At the HSE06 hybrid DFT level, O-vacancy defect in a-InGaZnO₄ cooled at 270 K ps⁻¹ (sample #5 (168 atoms), Fermi level at the CBM, relative to ½O₂) (remark: a learned potential made the glass; not checked against measurements) shows a site-minimum formation energy, charge 0 of 2.07 eV.